## Zr2RuIn (space group No. 123), under 16 GPa
DFT-HSE06 results
mean density of states in a window of roughly ±0.2 eV centred on E_F: 0.534 states/eV per atom
mean magnitude of the group velocity on the Fermi surface: 3.796 10⁵ m/s

## RhNiZn2 (space group No. 123)
MACE-MPA-0 (machine-learned potential) results
elastic stiffness coefficient c44: 107.8 GPa
Hill-averaged Poisson ratio: 0.334
polycrystalline longitudinal elastic wave velocity v_l: 4.963 km/s
shear sound speed (polycrystalline): 2.477 km/s
Debye temperature Θ_D from the average sound velocity: 351.3 K

## PbSn2ZnTe4 (space group No. 12)
PET-MAD-S 1.6 (machine-learned potential) results
lowest optical phonon frequency at Γ (imaginary shown as negative): -41.21 1/cm

## Rb2InScS4 (space group No. 164)
DFT-PBEsol results
mean atomic volume: 24.1 Å3/atom

## Ga4P3Sb (space group Amm2), on the lattice of In4P3Sb
PET-MAD-S 1.6+D3(BJ) (machine-learned potential) results
remark: without LO-TO splitting
ω_max(Γ): 280 1/cm

## Co4Cu5 (space group No. 139)
DFT-PBEsol results
mean atomic volume: 10.9 Å3/atom

## MgCrTeO6 (space group No. 149)
DFT-PBEsol results
shear sound speed (polycrystalline): 3.544 km/s
Debye temperature Θ_D from the average sound velocity: 531.7 K

## Ca2Zn2OSe2F2 (space group No. 139)
SevenNet-l3i5 (machine-learned potential) results
bulk elastic modulus: 67 GPa

## VSn2S6 (space group R-3), on the lattice of ZrSn2S6
r²SCAN+D3(BJ) results
remark: without LO-TO splitting
ω_max(Γ): 308 1/cm

## LaAg2Pt3 (space group No. 65)
DFT-r2SCAN results
intrinsic resistivity at 300 K: 17.9 μΩ-cm

## PbSiO3 (space group No. 221)
DFT-r2SCAN results
E_f: -1.96 eV/atom
expt.: PbSiO3 (alamosite, P2/c): formation enthalpy = -1144.9 kJ/mol (298.15 K)

## Fe3AlGe2 (space group No. 65)
DFT-r2SCAN results
net magnetization: 0.99 Bohr magnetons per atom